First-principles data

compound	symmetry	system	functional	remark	result
MoS2Se2Sn	P1, #1	chlorine dopant on a sulfur site (site 1 of 4), 1 in 12	r²SCAN+rVV10	-	near-Fermi-level density of states (DOS, window half-width ≈ 0.4 eV) 0.316 states/eV per atom
MgY6Ru5	C2/m	Fe substituting for Ru (site 3 of 3), 1 in 10	HSE12s	-	near-Fermi-level density of states (DOS, window half-width ≈ 0.4 eV) 0.437 states/eV per atom; near-E_F spin polarization -2.03 %; M_tot per cell 3.163 μ_B; maximum local spin moment 3.601 μ_B
Au5GeIn	P4/mmm, #123	silicon dopant on an indium site, 1 in 4	DFT (PBEsol)	-	near-Fermi-level density of states (DOS, window half-width ≈ 0.4 eV) 0.323 states/eV per atom
AlB2-type B2Ti	-	rhodium dopant on a titanium site, 1 in 8	TPSS	-	near-Fermi-level density of states (DOS, window half-width ≈ 0.4 eV) 0.236 states/eV per atom
O12W4Y	I4/mmm, #139	neutral hydrogen interstitial defect, 34-atom cell	DFT (PBEsol)	doubtful: a missing or small moment may come from starting with too little spin, or none	near-Fermi-level density of states (DOS, window half-width ≈ 0.4 eV) 0.259 states/eV per atom
AgCu2Sc4Zn	R-3m, #166	-	DFT (PBEsol)	-	near-Fermi-level density of states (DOS, window half-width ≈ 0.4 eV) 0.901 states/eV per atom
CuIn2Ni2	P-3m1, #164	manganese dopant on a copper site, 1 in 6	DFT (PBEsol)	-	near-Fermi-level density of states (DOS, window half-width ≈ 0.4 eV) 0.558 states/eV per atom; near-E_F spin polarization 1.01 %; M_tot per cell 3.987 μ_B; maximum local spin moment 3.496 μ_B
MoTa7	Im-3m, #229	neutral molybdenum on the tantalum site (next to 8 Ta), 32-atom cell	r2SCAN meta-GGA	-	near-Fermi-level density of states (DOS, window half-width ≈ 0.4 eV) 1.114 states/eV per atom
Al5PdY	P4/mmm, #123	neutral palladium vacancy, 28-atom cell	DFT-LDA	-	near-Fermi-level density of states (DOS, window half-width ≈ 0.4 eV) 0.339 states/eV per atom
Al2CFe2La2	C2/m, #12	lutetium dopant on a lanthanum site, 1 in 8	r2SCAN meta-GGA	-	near-Fermi-level density of states (DOS, window half-width ≈ 0.4 eV) 0.688 states/eV per atom
Mg5LaAg4	P4/mmm	neutral Ag interstitial, 40-atom cell	rev-vdW-DF2	-	near-Fermi-level density of states (DOS, window half-width ≈ 0.4 eV) 0.393 states/eV per atom
Zn7Al	P-6m2	Hg substituting for Zn (site 3 of 3), 1 in 21	r²SCAN+SOC	-	near-Fermi-level density of states (DOS, window half-width ≈ 0.4 eV) 0.200 states/eV per atom
RuTe2Zr6	P31m, #157	iodine dopant on a tellurium site, 1 in 6	DFT (PBEsol)	-	near-Fermi-level density of states (DOS, window half-width ≈ 0.4 eV) 0.806 states/eV per atom
AgSn5Sr2	I4mm, #107	germanium dopant on a tin site (8-fold site), 1 in 20	r²SCAN+SOC	-	near-Fermi-level density of states (DOS, window half-width ≈ 0.4 eV) 0.372 states/eV per atom
Sr6NbO8	I4/mmm	N substituting for O (6-fold site), 1 in 16	r2SCAN meta-GGA	-	near-Fermi-level density of states (DOS, window half-width ≈ 0.4 eV) 0.417 states/eV per atom
Ga5Al3N6As2	P3m1	Ge substituting for As (next to 4 Ga), 1 in 6	HSE12s	-	near-Fermi-level density of states (DOS, window half-width ≈ 0.4 eV) 0.075 states/eV per atom